Calculated properties

Formula & Case & Functional & Remark & Binding energy to the surface (negative if bound) [eV] \\
\hline
CHF₃ adsorbed on non-crystalline SiO₂ after drying, with strained, exposed Si atoms and 1.4 free OH per square nanometre & coverage 0.69 per nm², intact & rev-vdW-DF2//r²SCAN+rVV10 & the same calculation in r2SCAN+rVV10 missed its lab check; one small patch, and a learned potential made the glass; the surface is metastable, as it has a lower form & -0.37 \\
tricarbonyl(1,3-cyclohexadiene)ruthenium adsorbed on amorphous HfO2 with 6.7 OH per nm² & coverage 0.84 per nm², intact & ωB97M-V//r²SCAN+rVV10 & not checked against measurements; one small patch, and a learned potential made the glass & -1.13 \\
AlMe3 adsorbed on bare Mo(110) & coverage 0.89 per nm², intact & RPA@PBEsol//r²SCAN+rVV10 & not checked against measurements; counts from the monomer, though the vapour can be largely dimers; at best metastable, as a reacted form is lower in r2SCAN+rVV10 & -1.56 \\
MeCHO adsorbed on hydroxylated anatase TiO2(001), with 4.7 terminal OH per nm² & coverage 0.78 per nm², intact & ωB97M-V//r²SCAN+rVV10 & not checked against measurements; the real surface's reconstruction is left out; at best metastable, as a reacted form is lower in r2SCAN+rVV10 & -0.71 \\